Simulation summary

rhombohedral Al₂CTe [#160] (+4.5% shear strain between [1-100] and [0001]) was studied in DFT-PBEsol, where its computed electronic band gap equals 0.00 eV.

Within DFT (LDA), tetragonal MgTiO₃ (magnesium titanate) [#99] (at 10 GPa) is found to have a computed electronic band gap of 2.43 eV. When MgTiO3 (R-3) at ambient pressure is measured, the band gap is 3.7 eV (298 K).

Within DFT-PBE, SnF2 [P41212] (started as P41212) is found to have a lattice parameter a of 5.246 angstrom, a c-axis length of 8.459 angstrom, a ρ of 4.471 g/cm³, a ⟨dNN⟩ of 2.136 angstrom and a minimum distance from Sn to any other atom of 2.136 angstrom. In experiments on SnF2 (monoclinic, C2/c), the density is 4.85 g/cm³.

Within DFT-PBE, orthorhombic SiSn₃Se₈ [#65] (at 1 GPa) (remark: doubtful) is found to have a N(E) within ~0.4 eV of EF of 0.462 states/eV per atom.

orthorhombic W₄Mo [#69] (-1.5% biaxial strain in the (100) plane) was studied in PET-MAD-S 1.6 (machine-learned potential), where its volume per atom equals 15.6 A^3/atom.

Within PET-OMat-S (machine-learned potential), orthorhombic VNb₂TaO₈ [#35] (-1.5% biaxial strain in the (001) plane, other dimensions held) is found to have an E(ε) − E(0) of 7.563 meV atom⁻¹ and a mean in-plane stress σ∥ (positive = tensile) of -6.783 GPa.

Within DFT-PBEsol, orthorhombic La₃Sn₇ [#65] is found to have a N(E) within ~0.2 eV of EF of 0.527 states/eV per atom.

Within TPSS, monoclinic AlBNP [#8] is found to have a computed electronic band gap of 0.00 eV.